Q: What does PBEsol give for a CeRuSn(001) slab (C2/m, #12) (14.4 Å thick film)?
A: The surface energy is 1.32 J/m2.

Task: estimate the EAM (force field) result for a fcc Pt(111) slab (9.0 Å thick film).
Answer: surface energy 1.62 J/m2
As measured, Pt (Fm-3m) has a mean surface energy of 2.28 J/m² (polycrystal).

Q: What does HSE06 give for the (100) surface of NaOsO3 (Pnma) (10.7 Å film) (remark: doubtful: it includes the strain energy of another functional's geometry)?
A: The surface energy is 0.91 J/m2.

Task: estimate the HSE06 result for the (110) surface of MgZrPtAg (F-43m) (9.3 Å film) (remark: doubtful: it includes the strain energy of another functional's geometry).
Answer: surface energy 1.26 J/m2

Q: What does PBEsol give for an ordered PdIn0.75Al0.25(110) slab (P4/mmm, #123) (11.1 Å thick film)?
A: The surface energy is 1.04 J/m2.

Q: What does r²SCAN+D4+SOC give for an In3P2As(100) slab (Pmn21, #31) (4.2 Å thick film) (remark: doubtful: it includes the strain energy of another functional's geometry)?
A: The surface energy is 0.62 J/m2.

Task: estimate the r²SCAN+SOC result for a TiNb2Ga4(101) slab (I4/mmm, #139) (8.4 Å thick film) (remark: doubtful: it includes the strain energy of another functional's geometry).
Answer: surface energy 1.64 J/m2

Task: estimate the r2SCAN result for the (10-10) surface of MgZrSb2 (P-3m1) (14.1 Å film).
Answer: surface energy 0.80 J/m2

Q: What does LDA give for a ScNbSi(100) slab (P4/nmm, #129) (9.6 Å thick film) (remark: doubtful: it includes the strain energy of another functional's geometry)?
A: The surface energy is 2.20 J/m2.

Q: What does r²SCAN+SOC give for a Ta4Ru5Zn(110) slab (P4/mmm, #123) (4.5 Å thick film) (remark: doubtful: it includes the strain energy of another functional's geometry)?
A: The surface energy is 2.27 J/m2.

Q: What does PBEsol give for a PdAgF4(100) slab (C2/m, #12) (7.1 Å thick film)?
A: The surface energy is 0.14 J/m2.

Q: What does PBEsol give for the (10-10) surface of Mg4IrRh3 (R-3m) (5.0 Å film)?
A: The surface energy is 1.80 J/m2.

Q: What does HSE06 give for the (100) surface of RuSbP (Pmn21) (12.1 Å film) (remark: doubtful: it includes the strain energy of another functional's geometry)?
A: The surface energy is 1.59 J/m2.

Task: estimate the HISS result for the (110) surface of PdAg8 (I4/mmm) (12.1 Å film) (remark: doubtful: it includes the strain energy of another functional's geometry).
Answer: surface energy 0.86 J/m2

Q: What does PET-OMat-S (machine-learned potential) give for a Pd6AuSb2(010) slab (C2/m, #12) (4.1 Å thick film)?
A: The surface energy is 1.03 J/m2.

Q: What does r2SCAN give for a CePtSi(100) slab (I41md, #109) (4.1 Å thick film)?
A: The surface energy is 1.54 J/m2.